First-principles data

Calculations on AgCl₈Na₆ (#225) with r²SCAN yield an interband ε2 at 0.5 eV of 0.04, an interband ε2 at 0.75 eV of 0.00, an interband ε2 at 1 eV of 0.00, an interband ε2 at 1.25 eV of 0.24, an interband ε2 at 1.5 eV of 1.7 and an interband ε2 at 2 eV of 1.5.
Calculations on CoMgNiSn (#216) with r²SCAN yield a ħω_p of 5.75 eV, a root-mean-square Fermi velocity of 8.21 ×10⁵ m/s, an interconnect figure of merit ρλ of 12.8 ×10⁻¹⁶ Ω m² and a spin polarization of the current of 62 %.
With r²SCAN, we obtain for PdRhZn₂ (#225) an interband ε2 at 0.5 eV of 15, an interband ε2 at 0.75 eV of 17, an interband ε2 at 1 eV of 19, an interband ε2 at 1.25 eV of 22, an interband ε2 at 1.5 eV of 21 and an interband ε2 at 2 eV of 17.
With r²SCAN, we obtain for Y7Fe2Te2 (Imm2) a Fermi-level DOS including spin-orbit effects of 0.34 per eV per atom.
Calculations on AuGeSc₂ (#11) with r²SCAN yield a 44 component of the elastic stiffness tensor in Voigt notation of 75.1 GPa, a 55 component of the elastic stiffness tensor in Voigt notation of 31.6 GPa, a 66 component of the elastic stiffness tensor in Voigt notation of 68.1 GPa, a 15 component of the elastic stiffness tensor in Voigt notation of 13.9 GPa, a 25 component of the elastic stiffness tensor in Voigt notation of -6.4 GPa and a 35 component of the elastic stiffness tensor in Voigt notation of 7.3 GPa.
With r²SCAN, we obtain for Ti6Fe5Ir (Cmmm) a Ti–Fe nearest-neighbor distance of 2.55 Å and a Ti–Ir nearest-neighbor distance of 2.62 Å.
Calculations on LiMo₃O₈Y (#156) with r²SCAN+U yield a Pugh's ductility index (B/G) of 2.68, a vl of 5.99 km s⁻¹, a shear-wave speed cs of 2.99 km s⁻¹, an average sound velocity of 3.35 km s⁻¹, a θ_Debye of 432 K and a lower limit of lattice thermal conductivity of 1.2 W/(m·K).
Calculations on Ba₁₁Bi₁₄Cd₈ (#12) with r²SCAN+rVV10 yield a mean net atomic charge of Ba from Bader analysis of 1.28 e, a mean net atomic charge of Cd from Bader analysis of 0.08 e and a mean net atomic charge of Bi from Bader analysis of -1.05 e.
Calculations on CsHgBe2F8 (C2/m) with r²SCAN yield a Néel point of 0.68 K, a mean-field estimate of the ordering temperature of 6.0 K, a Curie-Weiss temperature θCW of -5.7 K, a spin wave (SW) bandwidth WSW of 3.2 meV and a max. magnon speed of 2.6 km s⁻¹.
Calculations on Cu₅Sr₂Zn₅ (#47) with r²SCAN yield a 11 component of the elastic stiffness tensor in Voigt notation of 140 GPa, a 12 component of the elastic stiffness tensor in Voigt notation of 67.6 GPa, a 13 component of the elastic stiffness tensor in Voigt notation of 59.9 GPa, a 22 component of the elastic stiffness tensor in Voigt notation of 112 GPa, a 23 component of the elastic stiffness tensor in Voigt notation of 49.0 GPa and a 33 component of the elastic stiffness tensor in Voigt notation of 107 GPa.
With r²SCAN, we obtain for BiRh₄Sb₃Sr₂ (#115) a D(EF) of 0.58 per eV per atom.
Calculations on SnTi₂Zn (#139) with r²SCAN yield a V/N of 17.0 Å^3/atom.